DFT results

Q: What does LDA give for manganese iron indium nitride (Mn2FeInN) [P4/mmm, No. 123] (remark: doubtful)?
A: The enthalpy of formation is -0.3 eV atom⁻¹.

Q: What does mBEEF give for manganese iridium oxide (MnIrO4) [P2/m, No. 10] (+1% biaxial strain in the (100) plane) (remark: doubtful)?
A: The average DOS within approximately ±0.2 eV of the Fermi level is 0.355 states/eV per atom, the spin polarization near EF is 59.66 % and the highest spin magnetic moment among all atomic sites is 3.042 Bohr magnetons.

Q: What does HSE06 give for Nb2IrAl5 [C2/m]?
A: The enthalpy of formation is -0.4 eV atom⁻¹.

Q: What does r2SCAN give for Sr3In2Cu2O5Se2 [I4/mmm, No. 139]?
A: The atomic volume is 17 Å³/atom.

Q: What does PBEsol give for Zr4Pt4SnGeSi2 [Pm, No. 6] (-2.4% uniaxial strain along [001]) (remark: doubtful)?
A: The electron effective mass m* is 1.17 m₀.

Task: estimate the HISS result for CS2 [Pbcn, No. 60] (at 1.5 GPa).
Answer: electron effective mass m* 1.03 m₀

Task: estimate the PET-OMat-S (machine-learned potential) result for BaSrRhSn [R3m].
Answer: second-order elastic constant C11 39.01 GPa, second-order elastic constant C12 29.83 GPa, second-order elastic constant C13 -1.29 GPa, second-order elastic constant C33 -2.27 GPa and second-order elastic constant C44 -1.33 GPa

When PbS (phase not stated) is measured, the band gap is 0.4 eV (195 K).
Q: What does rSCAN give for lead sulfide (PbS) [Pm-3m, No. 221]?
A: The calculated band gap is 0.0 eV.